First-principles data

## *MoO2Cl2 → *MoOCl2 + *O on Mo(110) predosed with silicon to 10.7 atoms nm⁻², 1.12 nm² of surface per periodic cell
harmonic transition-state theory on optB88-vdW//rev-vdW-DF2 results
remark: the same calculation in rev-vdW-DF2 missed its lab check on clean surfaces' barriers; the barrier may be too high, as the path starts above the reactants' lowest state; the saddle has no imaginary mode on a rigid slab; the surface itself rearranges; may be too fast, as any rise to the separated fragments isn't counted
log10 γ at 300 °C, γ = reaction probability per gas-surface collision: 0.0

## the reaction NH3* → NH2* + H* on Ru(0001) precovered with 5.9 NH per nm², 1.02 nm² cell
harmonic transition-state theory on RPBE//rev-vdW-DF2 results
remark: any barrier to entering the layer is left out
log10 of the unblocked reaction probability per gas-surface encounter at 300 °C (no blocking by the layer): -10.1

## reaction Ir(acac)3* → Ir(acac)2* + acac* on Ir(111) precovered with 1.2 acac per nm², 1.61 nm² cell, acac: acetylacetonate
harmonic transition-state theory on r2SCAN+rVV10//rev-vdW-DF2 results
remark: the same calculation in rev-vdW-DF2 missed its lab check on clean surfaces' barriers; the barrier may be far too high, as the path may not begin at the reactant's lowest pose; any barrier to entering the layer is left out; DFT didn't follow the whole path; may be too fast, as any rise to the separated fragments isn't counted
log10 of the unblocked reaction probability per gas-surface encounter at 300 °C (no blocking by the layer): 0.0

## Si3H8(ads) → SiH3SiH2SiH2(ads) + H(ads) on CoSi(100) with mixed Co/Si termination
harmonic transition-state theory on rev-vdW-DF2 results
remark: this method missed its lab check on barriers; it probably has a faster way to split; no saddle was found on the path
log10 γ at 300 °C, γ = reaction probability per gas-surface collision: 0.0

## the reaction SiH4* → SiH3* + H* on Rh(111) precovered with 1.3 acac per nm², 1.57 nm² cell, acac: acetylacetonate
harmonic transition-state theory on r2SCAN+rVV10//rev-vdW-DF2 results
remark: the same calculation in rev-vdW-DF2 missed its lab check on clean surfaces' barriers; the path may rise further; only an estimate, as no saddle converged; the slab's lower magnetic state isn't used; further bonds break past the saddle
log10 of the unblocked reaction probability per gas-surface encounter at 300 °C (no blocking by the layer): -0.6

## reaction Cu(hfac)2* → Cu(CF3C(O)CC(CF3)O)(hfac)* + H* on Al-terminated θ-CuAl2(001) precovered with 2.7 CH3 per nm², 1.83 nm² cell, hfac: hexafluoroacetylacetonate
harmonic transition-state theory on r2SCAN+rVV10//rev-vdW-DF2 results
remark: the same calculation in rev-vdW-DF2 missed its lab check on clean surfaces' barriers; the barrier may be too high, as the path starts above the reactants' lowest state; the surface itself rearranges; may be too fast, as any rise to the separated fragments isn't counted
log10 of the unblocked reaction probability per gas-surface encounter at 300 °C (no blocking by the layer): 0.0

## elementary reaction TiI4* → TiI3* + I* on the Si-terminated (111) surface of C54-phase TiSi2 at a preadsorbed Cl coverage of 10.3 nm⁻², 1.36 nm² of surface per periodic cell
harmonic transition-state theory on RPBE//rev-vdW-DF2 results
remark: the layer has a lower arrangement that the search missed; the surface itself rearranges; counts from the reactant's rearranged layer; the top may be too high, as its layer is in a higher form than the reactant's; may include a further rebuilding of the surface; may be too fast, as any rise to the separated fragments isn't counted
log10 of the unblocked reaction probability per gas-surface encounter at 300 °C (no blocking by the layer): -24.3